According to rev-vdW-DF2, CH2CHCHC on Ir(111) has a smallest bond length between C of the adsorbate and Ir of the surface of 1.99 angstrom, a max. C-C bond length (adsorbate) of 1.48 angstrom and a d_max(C-H) within the adsorbate of 1.10 angstrom.